DFT results

Zr2VFe3 (R-3m) (at 16 GPa) was studied in OFR2, where its density of states within about 0.2 eV of the Fermi level equals 0.828 states/eV per atom, its spin polarisation near the Fermi level equals -20.36 % and its largest spin moment on one atom equals 0.853 μB.
Hg2SiTe4 (I-42m) was studied in PET-MAD-S 1.6 (machine-learned potential), where its lowest optical phonon at the zone centre (negative if imaginary) equals 29.47 cm⁻¹, its mean lattice thermal conductivity at 300 K equals 1.073 W/(m K), its lattice thermal conductivity across the c axis at 300 K equals 0.948 W/(m K), its lattice thermal conductivity along the c axis at 300 K equals 1.323 W/(m K) and its mean lattice thermal conductivity at 300 K with a single isotope of each element equals 1.083 W/(m K).
CdGa2O4 (P-42m, No. 111) (ε_biax = +2.4% in the (001) plane) was studied in r2SCAN+D4, where its volume equals 14.2 Å³ per atom.
Ge2LaNbO8 (I-4m2, No. 119) was studied in r2SCAN (remark: without LO-TO splitting), where its top optical phonon equals 885 cm⁻¹.
HfNTa (Pmn2_1, No. 31) was studied in HSE06, where its volume equals 14.1 Å³ per atom.
Within SCAN, HfRh2Co (P4/mmm) is found to have a net moment of 0.60 μB per atom.
Within HSE06, Hf2Sn (Cmmm, No. 65) is found to have an elastic Debye temperature of 255.6 K.
Within r2SCAN, AlIrNbTi (F-43m, No. 216) (constrained to the NbIrCuAl lattice) is found to have a lowest optical phonon at the zone centre (negative if imaginary) of 197.9 cm⁻¹.